compound & space group & system & theory & DOS within ~0.2 eV of E$_F$ [states/eV per atom] & strain energy E$_s$ [meV/atom] & mean in-plane normal stress in the tension-positive convention [GPa] \\
\hline
SnNbS$_2$Se$_2$ & P-3m1 & +1.2% (0001) biaxial strain & r²SCAN+D3(BJ) & 0.376 & 3.227 & 1.893 \\